{"compound": "HgSTeZn", "space_group": "R3m", "method": "DFT-r2SCAN", "mean atomic volume [A^3/atom]": 27.1}